Calculated properties

a mean-field microkinetic model on rev-vdW-DF2 (worse than guessing on published processes) predicts that thermal ALD of PtSi on Si-terminated PtSi(011) (axes b < a < c) from Pt(acac)2, then SiCl4, then H2 (doses: 10 Pa for 2 s then 100 Pa for 10 s then 100 Pa for 10 s, with 5 s purges, acac: acetylacetonate) (remark: this model missed its lab check; the model has no sink for the precursor's carbon, so any that stays limits growth; saturation is unsure, as dense layers rebuild the surface; no growth of PtSi, with solid SiO2 favoured; that may be false, as this functional puts deposition too far uphill; not yet steady; deposition starts late, within 200 more cycles) has a net Pt loading per cycle at T = 300 °C of 0.0055 atoms/nm² and a net Si loading per cycle at T = 300 °C of 0.00 atoms/nm².